r²SCAN+rVV10 predicts that C2H8I2N4S2 (C2/c) has a band gap pressure coefficient of 2.3 meV/GPa, a calculated hydrostatic deformation potential of the gap (dE_g/dlnV) of -0.03 eV, a calculated V(∂E_g^dir/∂V) of -0.06 eV and a K of 13.5 GPa.
DFT (r2SCAN) gives monoclinic Sn₆Au₂Ag (C2/m) a N_4d(E_F) of Ag in states/(eV·Ag atom) of 0.030, a N_5d(E_F) of Au in states/(eV·Au atom) of 0.075, a N_5s(E_F) of Sn in states/(eV·Sn atom) of 0.056 and a N_5p(E_F) of Sn in states/(eV·Sn atom) of 0.31.